Simulation summary

A Cu dopant on an Al site (CuAl) in alpha-Al$_2$O$_3$ (Q = 0, S = 1, ~C3) was studied in DD-PBE0 on HSE06 geometries, where its net spin on all the Al atoms equals 0.00 electrons, its net spin on all the Cu atoms equals 1.13 electrons and its net spin on all the O atoms equals 0.87 electrons.

The vacancy-O pair (VAl–ON) in w-AlN (net charge +1, electron spin 3/2, roughly Cs local symmetry) was studied in r²SCAN on HSE06 geometries (remark: a state with opposed spins is lower; the ground state is unsure), where its net spin on all the Al atoms equals 0.01 electrons, its net spin on all the N atoms equals 2.97 electrons and its net spin on all the O atoms equals 0.02 electrons.